The reaction H(g) + H* → H2(g) (abstraction by a radical) at a surface Si atom on H-covered Si(001)-2×1, strained by −1.5% in its plane (2.29 nm² cell) was studied in r²SCAN+rVV10 (remark: not checked against measurements), where its energy of the separated products relative to the separated reactants equals -1.15 eV, its product-complex energy relative to the separated reactants (products adsorbed, not yet desorbed) equals -1.18 eV and its energy cost of desorbing the gaseous product from the surface equals 0.02 eV. cyclo[C(CHC)CCHCHCH]* + * → cyclo[C(CHC)CCCHCH]* + H* over Rh(211) was studied in RPBE//rev-vdW-DF2 (remark: not checked against measurements), where its reaction energy with each species adsorbed separately equals 0.15 eV. Within r²SCAN+rVV10//rev-vdW-DF2, the reaction Ru(dmbd)(CO)3* + O* → Ru(CH3C(CH2)C(CH2)CH2)(CO)3* + OH* on Ru(10-15) (dmbd: 2,3-dimethylbutadiene) (remark: this method puts whole depositions too far uphill) is found to have a reaction energy with each species adsorbed separately of -0.67 eV. Within optB88-vdW//rev-vdW-DF2, Al(CH₃)I* → AlI* + CH₃* on Cu(111) (remark: this method puts whole depositions too far uphill; a bond is so stretched that an adsorbate may be little more than its pieces) is found to have a reaction energy with each species adsorbed separately of 0.93 eV. the reaction CH2CH* → CH2* + CH* on Ru/Si-terminated CsCl-type RuSi(110) was studied in optB88-vdW//rev-vdW-DF2 (remark: not checked against measurements), where its reaction energy with each species adsorbed separately equals 0.90 eV. the reaction CH2N(CH2)NH2* → CH2NCH2* + NH2* on Ir(111) was studied in rev-vdW-DF2 (remark: not checked against measurements), where its reaction energy with each species adsorbed separately equals -0.60 eV. the reaction cyclo[C(CH2CH3)CH2CH2CHCHCH]* → cyclo[C(CH2CH3)CH2CHCHCHCH]* + H* on Mo(321) was studied in optB88-vdW//rev-vdW-DF2 (remark: not checked against measurements), where its reaction energy with each species adsorbed separately equals -0.50 eV. the reaction N(CH3)2* + NH3* → HN(CH3)2* + NH2* on Hf/N-terminated HfN(100) was studied in r²SCAN+rVV10//rev-vdW-DF2 (remark: not checked against measurements; the program warned about an electronic state), where its reaction energy with each species adsorbed separately equals -0.01 eV. The reaction O-[C6H15Si]* + Hf(NMe2)4 → O-Hf(NMe2)3* + [C6H15Si]NMe2 (Hf(NMe2)4 = tetrakis(dimethylamido)hafnium) at a full inhibitor layer of butyl(dimethylamino)dimethylsilane (bound by SiMe2(nBu)(NMe2) + H* → SiC6H15* + C2H7N; 2.1 per nm²), less one molecule per cell, on a-SiO₂ slab with 4.1 surface OH per nm² (slab cell with a surface area of 1.45 nm²) was studied in optB88-vdW//r²SCAN+rVV10 (remark: not checked against measurements; one patch of a glass that a learned potential made; the slab has a lower form), where its reaction energy from the separated reactants to the adsorbed products equals -0.81 eV and its reaction energy between isolated reactants and isolated products equals -0.04 eV. SiH₄* → SiH₃* + H* on the Si-terminated TaSi₂(101̄2) surface was studied in r²SCAN+rVV10//rev-vdW-DF2 (remark: not checked against measurements), where its reaction energy with each species adsorbed separately equals -0.53 eV. Within rev-vdW-DF2, the reaction AlCpI2* → AlI2* + (Cp)* on Al-terminated Al3Ti(110) (remark: this method puts whole depositions too far uphill) is found to have a reaction energy with each species adsorbed separately of 0.13 eV. Within rev-vdW-DF2//r²SCAN+rVV10, the reaction OH* + HCOOH → O2CH* + H2O on amorphous HfO2 with 6.7 OH per nm² (1.19 nm² cell) (remark: not checked against measurements; one patch of a glass that a learned potential made) is found to have a reaction energy from the separated reactants to the adsorbed products of -1.37 eV, a reaction energy between isolated reactants and isolated products of -0.34 eV and a reaction energy for desorption of the gaseous product of 1.02 eV.